With HSEsol, we obtain for a (110) film of Ba5Mg4Ga (about 9 Å thick ({110} on the underlying cubic axes), with Sn for the outermost Ga) an E_vac − EF of 2.60 eV.
With HSE06+D3(BJ), we obtain for V2Sn2SSe7 (space group Cm) (remark: doubtful: the cell isn't fully relaxed) an electronic density of states near the Fermi level (within about 0.4 eV) of 0.357 states/eV per atom, a spin polarization P close to the Fermi level of 38.20 % and a maximum local spin moment of 1.775 μ_B.
Calculations on a neutral Mg interstitial in Mg3Si2 (space group P4/mbm) (40-atom cell, Si-rich) with r2SCAN+SOC (remark: doubtful: it includes the strain energy of another functional's geometry) yield an E_f of 1.81 eV.
With r²SCAN, we obtain for Ca3La6BC2Sn3 (space group C2/m) an average volume per atom of 27.9 Å³/atom.